Simulation summary

## Rb2Na2Pb4SbAs3 in Cm
DFT-r2SCAN results
formation energy: -0.4 eV/atom

## Ta2AuAl in P4/mmm, indium dopant on an aluminum site, 1 of 8 replaced
MACE-MPA-0 (machine-learned potential) results
substitution energy: 1.2 eV

## Sc4Ag2InAl in R-3m, (10-10) surface plane, 7.0-Å-thick slab
DFT-HSE06 results
work function: 3.6 eV

## Li2RaSnSe4 in I-42m
TASK results
hole mass (harmonic mean over directions): 0.903 m_e

## In2AlAs3 in P63mc, Zn substituting for In (site 1 of 2), 1 in 16
SevenNet-0 (machine-learned potential) results
substitution energy: -0.1 eV

## LuVO4 in C2/c, iridium dopant on a vanadium site, 1 of 4 replaced
OFR2 results
remark: doubtful: it includes the strain energy of another functional's geometry
substitution energy: 8.0 eV

## BaCoSi in P4/nmm, neutral Ba vacancy, 24-atom cell
PBEsol+DMFT results
largest lasting moment of a d shell in the paramagnet: 0.092 μB
largest instantaneous moment of a d shell: 1.353 μB

## LaPdSi in I41md, (110) surface plane, 12.0-Å-thick slab
vdW-DF2 results
remark: doubtful: it includes the strain energy of another functional's geometry
surface energy: 1.0 J/m2